amorphous InGaZnO4 cooled from the melt at 270 K/ps, O atom (bonded to 2 Ga and 1 Zn; 3.18 Å from the defect) at interstitial H (charge -1; as H on metal; nearest metals Ga at 1.6 Å, Zn at 2.3 Å, Zn at 2.5 Å, In at 3.1 Å and Ga at 3.1 Å) / LAK on r²SCAN geometries (remark: such values missed their lab check; a learned potential made the glass; usually not the lowest form at this charge) / C_Q (e²qQ/h) of ¹⁷O 5.07 MHz
amorphous 2:2:1 indium-gallium-zinc oxide, O atom (bonded to 3 In and 1 Ga; 3.99 Å from the defect) at interstitial H (charge +1; as a hydroxyl; nearest metals In at 2.6 Å, In at 2.8 Å, In at 2.9 Å, In at 3.0 Å and Ga at 3.1 Å) / LAK on r²SCAN geometries (remark: such values missed their lab check; a learned potential made the glass) / C_Q (e²qQ/h) of ¹⁷O -3.47 MHz